Computed values

## Li2Pt2As (C2/c)
r2SCAN meta-GGA results
ħω_p (r²SCAN): 2.80 eV
r2SCAN square-wire resistivity ρ (w = 8 nm, T = 300 K): 54.6 μΩ·cm
phonon-limited resistivity at 77 K from the Ziman formula (r2SCAN): 5.13 μΩ·cm
r2SCAN Drude scattering time τ at 300 K: 22.7 fs
phonon-limited temperature coefficient of resistivity α (r2SCAN, 300 K): 0.356 % per K
ratio of the largest to the smallest principal resistivity calculated with r2SCAN: 8.55